Task: estimate the r2SCAN+rVV10 result for the reaction O-H* + Zr(MeCp)2Me(OMe) → O-Zr(MeCp)2Me* + MeOH (first ligand exchange) on monoclinic ZrO₂(1̄11) hydroxylated to 4.5 bridging OH/nm² (calculated in a cell of 1.33 square nanometers).
Answer: length of the new zirconium–oxygen bond in the reaction product 1.96 Å